Computed values

α-cristobalite SiO2(101) with 2.4 OSiMe3 and 2.4 OH per nm², surface C atom (bonded to 3 H, and to Cl of the adsorbate; 0.4 Å below the adsorbate-free surface's top heavy atom) beside reacted ClF3 (split into CH3Cl (with CH3 from the slab, with no bond to the surface), CH3F (with CH3 from the slab, with no bond to the surface) and 2 × F (on Si)), coverage 0.61 per nm² by r2SCAN on r2SCAN+rVV10 geometries (remark: one of several forms of this termination; other products may be lower) → C Bader charge (ground state) 0.09 e, Q$_{Bader}$ of C (final state, incl. core-hole charge) -0.92 e
OH-terminated amorphous InGaZnO$_4$ (6.9 OH nm⁻²), C atom (bonded to 3 H and C) of intact adsorbed acetic acid, adsorption density 0.86 nm⁻² by r2SCAN on r2SCAN+rVV10 geometries (remark: one small patch, and a learned potential made the glass; the surface is metastable, as it has a lower form) → C Bader charge (ground state) -0.05 e, Q$_{Bader}$ of C (final state, incl. core-hole charge) -1.13 e, gain in QTAIM electron population of the adsorbate due to the core hole (exaggerates the charge transfer) 0.13
clean TiN(100) surface, C atom (bonded to O and Ru) of intact adsorbed tricarbonyl(2,3-dimethylbutadiene)ruthenium, adsorption density 0.86 nm⁻² by r2SCAN on r2SCAN+rVV10 geometries → C Bader charge (ground state) 0.88 e, Q$_{Bader}$ of C (final state, incl. core-hole charge) 0.18 e, gain in QTAIM electron population of the adsorbate due to the core hole (exaggerates the charge transfer) 0.98
gaseous tetramethylsilane (SiMe4), C atom (bonded to 3 H and Si; one of 4 alike), isolated molecule by r2SCAN on r2SCAN+rVV10 geometries → C Bader charge (ground state) -0.63 e, Q$_{Bader}$ of C (final state, incl. core-hole charge) -1.37 e